| compound | symmetry | system | method | result |
|---|---|---|---|---|
| monoclinic TiZr2GeO8 | P2, no. 3 | Si substitutional on Ge (SiGe), 1 in 4 | HSE06 hybrid DFT | cell parameter a 5.409 Å; cell length b 5.437 Å; unit-cell edge length c 5.690 Å; mean dopant–neighbour distance over the 6 closest atoms 1.819 Å; relative change in volume per atom -1.136 % |
| trigonal Ga3BN3P | P3m1, no. 156 | neutral vacancy on the Ga sublattice (VGa) (site 1 of 3), 32-atom cell | r2SCAN meta-GGA | avg. 1NN radial relaxation around the defect (+ outward, − inward) 0.185 Å; maximum host-atom displacement 0.187 Å |
| orthorhombic TaZr3Si2 | Fmm2, no. 42 | (110) face, 6.8 Å film | DFT (PBEsol) | γ_surf 2.43 J/m^2 |
| trigonal Ca6SbP5 | P31m, no. 157 | - | DFT-LDA | average volume per atom 23.9 Å^3/atom |